First-principles data

r2SCAN meta-GGA run on elemental ruthenium (P6₃/mmc, #194), freestanding 1.07 nm (0001) film, 5-atomic-layer slab, ordered Cl adsorption on the top side at a coverage of 7.9 × 10¹⁴ atoms/cm² (remark: not checked against measurements; the adsorbed atoms are so close that they probably repel and overlap) finished: chlorine adsorption energy ΔE_ads per adatom (referenced to ½ Cl₂, negative if favorable, without zero-point correction) = -1.79 eV